Simulation summary

Task: estimate the r2SCAN result for DyCo2B2(116) (space group I4/mmm, no. 139) (no spin).
Answer: γ_surf 2.33 J m⁻²

Q: What does the study of adsorption in HSE06+D4 (starting from r2SCAN's structures) give for the (10-2) surface of Ni5OF8 (space group P-1) (slab: large)?
A: The energy of adsorption of CO from the D4-corrected HSE06 hybrid functional is -0.99 eV.

Task: estimate the r2SCAN result for Fe2Co6Al17Ge3 (space group Amm2).
Answer: E_f -0.30 eV atom⁻¹

Q: What does HSE06 give for Ga4Sb2O9 (space group Pbam, no. 55)?
A: The magnetic moment per atom is 0.00 μB/atom.

Q: What does r2SCAN give for Cu3Ga4Al7O18 (space group C2/m)?
A: The E_f is -2.50 eV atom⁻¹.

Task: estimate the r2SCAN result for Hf2Ta4Rh7Sb6As(100) (space group P1, no. 1).
Answer: γ_surf 1.64 J m⁻²

Q: What does r2SCAN+rVV10 give for a neutral Te vacancy in Sc2InTe4 (space group Cmcm) (Te-rich)?
A: The formation energy E_f is 1.63 eV.

Q: What does r2SCAN give for Ca5In2Te6 (space group R-3m)?
A: The cell volume per atom is 33.3 Å³ per atom.

Q: What does r2SCAN+rVV10 give for Tl8RuP7O16F16 (space group Amm2, no. 38) (remark: the magnetic order is undecided)?
A: The magnetic moment per atom is 0.02 μB/atom.

Task: estimate the HSE06 result for K2NaYF6 (space group P21/c).
Answer: theoretical bandgap 9.15 eV

Q: What does r2SCAN+rVV10 give for LiIr (space group P6_3/mmc, no. 194)?
A: The magnetic moment per atom is 0.00 μB/atom.

Task: estimate the r2SCAN+rVV10 result for MgBe3TeSe3 (space group P6_3mc, no. 186).
Answer: magnetic moment per atom 0.00 μB/atom

Q: What does r2SCAN give for Hf6MnOs5 (space group Immm, no. 71)?
A: The magnetic moment per atom is 0.00 μB/atom.

Task: estimate the r2SCAN result for CdZn3In2Al2As4S4 (space group P1).
Answer: G 32 GPa and Young's modulus 82 GPa

Task: estimate the r2SCAN result for CaFe2Pt (space group Cmcm, no. 63).
Answer: cell volume per atom 18.1 Å³ per atom

Q: What does r2SCAN give for Zn4N2BrCl (space group I-42m, no. 121)?
A: The G is 32 GPa and the Young's modulus is 84 GPa.